Calculations on a Ga atom (bonded to 4 O; 3.35 Å from the defect) at an O vacancy holding one H (charge +1; as H on metal; the missing O was bonded to 1 Ga and 3 Zn; nearest metals Ga at 1.8 Å, Zn at 2.0 Å, Zn at 2.3 Å, Zn at 3.1 Å and Ga at 3.4 Å) in amorphous oxide of Ga and Zn in the atomic ratio 1:2 with DFT (r2SCAN) (remark: not checked against measurements; a learned potential made the glass; includes a lasting rearrangement of the glass; without the cell's charged background, about 0.2 eV higher per unit of positive charge; with the core hole its sign may differ) yield an initial-state Ga 1s binding-energy shift (relative to its element's mean in the defect-free film) of -0.05 eV and an initial-state Ga 1s binding-energy shift (relative to the same atom without the defect) of 0.14 eV. With ωB97M-V//ωB97X-D3(BJ), we obtain for gaseous Mg(acac) (name: (acetylacetonato)magnesium) (remark: not checked against measurements) an adiabatic ionization energy of 5.82 eV. With DFT-PBEsol, we obtain for a (111) superlattice of perovskite BaTiO3 and BaZrO3 (1 and 1 cation planes in turn, stress-free, space group Fm-3m, pseudocubic axes a ≤ b ≤ c) (remark: not checked against measurements) a lattice constant a of 4.072 Å, a lattice constant b of 4.072 Å, a lattice constant c of 4.072 Å, a volume per formula unit of 67.52 Å³ and a mean bond angle at the anions that join octahedra of 180.0 degrees. With hybrid DFT (HSE06), we obtain for N on the B site in cubic boron nitride (charge -1, spin 1/2, about Cs symmetry, nucleus: B with 4 N at 1.55 to 1.61 Å, 3.11 Å from the atom with the most spin, mean of 2 alike) (remark: in a test radical the isotropic part was over 25% off the all-electron value) a principal ¹¹B hyperfine value (smallest in size) of 2.55 MHz, a principal ¹¹B hyperfine value (middle in size) of 2.79 MHz, a principal ¹¹B hyperfine value (largest in size) of 6.72 MHz and a core-polarization part of the isotropic ¹¹B hyperfine coupling of -0.29 MHz. With hybrid DFT (HSE06), we obtain for a native O interstitial next to W incorporated on the In sublattice in monoclinic IGZO [P2/m] (cation-ordered model, 6-fold O-coordinated In site, mean neighbour distance 2.19 Å, spin moment 0 μB at charge +3 and 1 μB at charge +2, higher-energy local minimum at charge +2) (remark: one charge is never the lowest (negative U)) a mass-weighted displacement ΔQ between the charge states (+3/+2) of 4.05 amu^½ Å and a largest displacement of an atom between the charge states (+3/+2) of 0.34 Å. Calculations on the reaction Ge2H5* + H* → GeH2* + GeH4(g) (elimination from an adsorbed fragment; the group's GeH3 leaves with the other site's H, and its Ge atom bonds to that site) at the two atoms of one dimer (Ge-Ge2H5 and Ge-H) on otherwise H-covered Si(001)-2×1 (2.36 nm² cell) with transition-state theory on HSE06-D3(BJ)//r²SCAN+rVV10 with a ωB97M-V cluster correction (remark: not checked against measurements; this method's largest rise lies between other states) yield a log10 of the rate constant of crossing the barrier in s⁻¹ (400 °C) of -3.1, a log10 of the rate constant of crossing the barrier in s⁻¹ (600 °C) of 1.0, a log10 of the rate constant of crossing the barrier in s⁻¹ (800 °C) of 3.5 and a log10 of the rate constant of crossing the barrier in s⁻¹ (1000 °C) of 5.3. Calculations on the aqueous conversion of [Ti(C2O4)(H2O)4]⁺ (octahedral, doublet, ligand bound by 2 carboxyl O) to [Ti(C2O4)(H2O)5]⁺ (pentagonal bipyramidal, doublet, ligand bound by 2 carboxyl O) (balanced by liquid water; ligand, in any protonation state: oxalate) with LC-ωPBE-D3(BJ)/SMD//B3LYP-D4 with no outer waters (remark: not checked against measurements) yield a standard Gibbs energy change at 25 °C of 16.9 kJ/mol. With PBEsol ΔSCF on r²SCAN+rVV10 geometries, we obtain for a surface Zn atom (bonded to 3 O, and to I of the adsorbate; level with the adsorbate-free surface's top heavy atom) beside reacted SiH2I2 (split into H2ISi (on O and Zn) and I (on Zn)) on bare wurtzite ZnO(10-10) surface (areal coverage of 0.75 per square nanometer) (remark: its lab check passed, but had no case like this; other products may be lower) a core-level Zn 2p3/2 binding-energy shift (relative to the substrate's own line) of 0.33 eV. With harmonic transition-state theory on r²SCAN+rVV10//rev-vdW-DF2, we obtain for dissociation of adsorbed TiCl4 into TiCl3* and Cl* on Al-terminated Al3Ti(110) bearing 7.1 CH3 per nm² (periodic surface cell of 1.4 square nanometres) (remark: the same calculation in rev-vdW-DF2 missed its lab check on clean surfaces' barriers; the layer has a lower arrangement that the search missed; the surface itself rearranges; the layer rearranges into a higher form than its reference, and a lower one may exist; the search may have missed a lower arrangement of the layer; the layer is metastable; getting through the layer probably has a higher barrier; only an estimate, as no saddle converged; may be too fast, as any rise to the separated fragments isn't counted) a log10 of the forward rate constant in s⁻¹ (200 °C) of 9.5, a log10 of the forward rate constant in s⁻¹ (300 °C) of 9.7, a log10 of the forward rate constant in s⁻¹ (400 °C) of 9.8 and a log10 of the reaction probability per collision from the gas (300 °C, if the layer doesn't block it) of -3.3. With r²SCAN on HSE06 geometries, we obtain for Y incorporated on the Al sublattice next to Be incorporated on the Al sublattice in w-aluminum nitride (charge 0, spin 1/2, about C1 symmetry, nucleus: Y with 5 N at 2.13 to 2.87 Å, part of the defect, 2.19 Å from the atom with the most spin) a net spin on the atom (in its Voronoi cell) of 0.054 electrons. Calculations on adsorbed SiH2CH3 on the Si-terminated tetragonal-phase WSi2(112) slab with a preadsorbed CH3 coverage of 4.8 nm⁻² (periodic surface cell of 1.24 square nanometres) with rev-vdW-DF2 (remark: the surface itself rearranges) yield a net Bader charge on the adsorbate of -0.34 e, a work function change on adsorption of -0.05 eV and a highest harmonic wavenumber of the adsorbate of 3029 cm-1. Calculations on Cl:CdS in the wurtzite (P6₃mc) phase at [Cl] = 1.2×10²¹ cm⁻³ (6.25% of the S sites) (periodic doping with neutral atoms, cell held at the pristine r2SCAN+rVV10 size and shape) with DFT (r2SCAN) (remark: the same calculation in HSE06 missed its lab check) yield a change from spin-orbit coupling in the optical effective mass (undoped host with as many electrons in rigid bands) of 0.0 %. With RPBE-D3//r²SCAN+rVV10, we obtain for EtSH adsorbed on graphite(0001) (undissociated, 0.77 molecules/nm²) (remark: not checked against measurements) an adsorption energy (negative if bound) of -0.37 eV. With DFT-PBEsol, we obtain for the band of the Si-O stretch of O bonded to Ru and Si (mixed with the motion of the slab's own bonds; one mode per cell) at the reacting site after the step O-H* + Ru(EtCp)(dmpd) → O-Ru(dmpd)* + EtCpH (dmpd = 2,4-dimethylpentadienyl) on α-cristobalite SiO2(101) with a single-silanol density of 4.9 nm⁻² (slab model with a cell area of 1.6 nm²) (remark: not checked against measurements; the product may have lower forms) an infrared intensity (per cell, field normal to the surface) of 320 km/mol. With PBEsol at r²SCAN's lattice, we obtain for a H interstitial defect next to a H interstitial defect in alpha-tin monoxide [P4/nmm] (charge +2, C1 symmetry, local vibrational mode: the 3rd highest of 6, a bend or wag of H across its bond to O) (remark: the structure may be metastable in r2SCAN) a harmonic wavenumber of 986 cm-1. With HSE06 on r²SCAN geometries, we obtain for an In atom (bonded to 5 O and 1 H; to 6 O without the defect; 2.29 Å from the defect) at interstitial H (charge -1; as H on metal; nearest metals In at 1.8 Å, In at 2.3 Å, In at 2.7 Å, In at 3.0 Å and Ga at 3.2 Å) in non-crystalline In–Ga–Zn oxide with [In]:[Ga]:[Zn] = 3:1:1 (remark: such values missed their lab check, which had only other elements; a learned potential made the glass; usually not the lowest form at this charge) a quadrupole coupling C_Q of ¹¹⁵In of 280 MHz. With DFT (r2SCAN), we obtain for an In atom (bonded to 6 O; 2.53 Å from the defect) at interstitial H (charge -1; as H on metal; nearest metals In at 2.1 Å, In at 2.2 Å, In at 2.4 Å, In at 2.5 Å and In at 3.2 Å) in a-In2O3 (remark: such values missed their lab check, which had only other elements; a learned potential made the glass; usually not the lowest form at this charge; includes a lasting rearrangement of the glass) a quadrupole coupling C_Q of ¹¹⁵In of -313 MHz and a field-gradient asymmetry η of 0.76. Calculations on 2H-WSe2:V (P63/mmc, 12.5% W-site substitution, [V] = 2.0×10²¹ cm⁻³) (layered bulk crystal, periodic neutral dopants, pristine r2SCAN+rVV10 cell, no SOC) with LAK on r²SCAN+rVV10 geometries (remark: not checked against measurements; the band is ill-defined at some k-points) yield a spectral weight kept by the unfolded band (at the Fermi surface) of 78 %, a share of the band on V (at the Fermi surface) of 26 % and a share of the band on the replaced atom before doping (at the Fermi surface) of 9.3 %. With harmonic transition-state theory on optB88-vdW//rev-vdW-DF2, we obtain for the dissociation of adsorbed CH2CH into adsorbed CH2C and H on Rh(100) (remark: the same calculation in rev-vdW-DF2 missed its lab check on barriers) a log10 of the forward rate constant in s⁻¹ (200 °C) of 8.9, a log10 of the forward rate constant in s⁻¹ (300 °C) of 9.8, a log10 of the forward rate constant in s⁻¹ (400 °C) of 10.3 and a log10 of the backward rate constant in s⁻¹ (300 °C, per site at unit coverages) of 5.8. With LC-ωPBE-D3(BJ)/SMD//B3LYP-D4, we obtain for the formation of H2SO4 and GeH2(OH)(SiH3) from S(O)2(OH)(OOH) and SiH3(GeH3) in aqueous solution (undissociated species, c = 1 mol/L, pure H2O as implicit solvent only) (remark: checked against only a few measurements) a Gibbs energy of reaction at 25 °C of -377.6 kJ/mol. Calculations on a Zn atom (bonded to 4 O; 3.45 Å from the defect) at interstitial H (charge +1; as a hydroxyl; nearest metals Zn at 2.4 Å, Zn at 2.5 Å, Zn at 2.5 Å, Zn at 2.6 Å and Zn at 2.6 Å) in amorphous oxide of Ga and Zn in the atomic ratio 1:5 with DFT (r2SCAN) (remark: not checked against measurements; a learned potential made the glass; without the cell's charged background, about 0.2 eV higher per unit of positive charge; with the core hole its sign may differ) yield an initial-state Zn 1s binding-energy shift (relative to its element's mean in the defect-free film) of -0.25 eV and an initial-state Zn 1s binding-energy shift (relative to the same atom without the defect) of -0.08 eV. With LAK on r²SCAN geometries, we obtain for an O atom (bonded to 2 In and 1 Ga at 1.83 to 2.09 Å) in non-crystalline In–Ga–Zn oxide with [In]:[Ga]:[Zn] = 2:3:1 (defect-free, melt-quenched sample 5) (remark: such values missed their lab check; a learned potential made the glass) a quadrupole coupling C_Q of ¹⁷O of 4.93 MHz. With transition-state theory on PBEsol with r²SCAN+rVV10's prefactor, we obtain for an isolated Bi adatom at the A-type step (square microfacet) of Au(111) (remark: the same calculation in r2SCAN+rVV10 missed its lab check on barriers; only a scale, as the barrier is under 3 kT) a rate per path of hopping on the terrace (400 °C) of 1.5e+11 s⁻¹. With RPBE on r²SCAN geometries, we obtain for the recoil ejection of Hf from the surface of monoclinic HfO2(-111) with a hydroxylated surface of 2.3 μ1-OH and 2.3 bridging OH per nm², in which 3.1 OH per nm² were replaced by F (out-of-plane outward kick to Hf, surface bonds 6 Hf-O and 1 Hf-F, 2.01 Å below the highest atom, 1.31 nm² cell, T 0 K) (remark: not checked against measurements) a frozen-atom removal energy (to take neutral Hf far away with every atom frozen) of 22.94 eV.